crystal, system, theory, remark, ⁷¹Ga C_Q [MHz]
low-density a-InGaZnO₄ (ρ = 5.53 g/cm³), "Ga atom (bonded to 4 O; 2.41 Å from the defect) at interstitial H (charge -1; as a hydroxyl; nearest metals Ga at 2.4 Å, In at 2.6 Å, In at 2.7 Å, Ga at 2.7 Å and Ga at 2.9 Å)", LAK on r²SCAN geometries, "such values missed their lab check; a learned potential made the glass; metals trap two of the electrons, and in HSE06 such forms are almost never as stable as charge +1", 17.1